{"compound": "elementary step N2H4* → 2 NH2* over Ir(211) in the presence of 1.6 coadsorbed acac ligands per nm²", "system": "1.82 nm² cell, acac: acetylacetonate", "method": "harmonic transition-state theory on r²SCAN+rVV10//rev-vdW-DF2", "remark": "the same calculation in rev-vdW-DF2 missed its lab check on clean surfaces' barriers; the layer has a lower arrangement that the search missed; the layer rearranges into a higher form than its reference, and a lower one may exist; the search may have missed a lower arrangement of the layer; any barrier to entering the layer is left out", "log10 of the reactive sticking coefficient at 300 °C, neglecting site blocking by the layer": 0.0}
{"compound": "the gas-phase insertion RuCl4 + SiF2 → Ru(SiClF2)Cl3", "method": "ωB97X-D3(BJ)", "remark": "a ground state's spin is unsure", "ΔS of reaction at 1 bar and 298 K [J/(mol K)]": -165.1, "ΔZPE of reaction [kJ/mol]": 9.3}